HSE gives NaLiTeO4 (space group I-4) (+0.8% uniaxial strain parallel to [110]) (remark: without LO-TO splitting) a highest Γ-point phonon frequency of 817 1/cm. HISS gives Cd5SnS4Se2 (space group P-3m1) (keeping the Pb5SnS4Se2 lattice) a calculated E_g (direct) of 1.264 eV. GGA-PBEsol gives Ba2Ca4HfO8 (space group I4/mmm) (remark: doubtful) a harmonic average of the effective mass of holes over crystal directions of 0.759 m_e. GGA-PBEsol gives Sc2GeS (space group R-3m) a mean atomic volume of 18.7 Å³ per atom. r²SCAN predicts that KI2 (space group R-3m) (remark: without LO-TO splitting) has a highest Γ-point phonon frequency of 158 1/cm. r²SCAN gives GeZrSnO6 (space group Cm) a static ε_r of 16.1. GGA-PBEsol predicts that the La-Fe-In compound La3FeIn (space group P4mm) has an E_f of -0.23 eV/atom. HSE predicts that La2PtNiB2N2 (space group P-4m2) has a lowest zone-centre optic mode frequency (negative when imaginary) of 104.0 1/cm. SOGGA11 gives Rb2NaAuO (rubidium sodium gold oxide) (space group P4/mmm) an E_f of -0.32 eV/atom. r²SCAN gives CsRbSe (cesium rubidium selenide) (space group F-43m) an electron effective mass m* of 0.34 m_e. HISS predicts that Na3PoF (space group Pm-3m) has a calculated band gap of 2.63 eV. r²SCAN predicts that the Pd-Cd compound Pd7Cd (space group Fm-3m) (-2.4% uniaxial strain parallel to [110]) has a calculated band gap of 0.00 eV.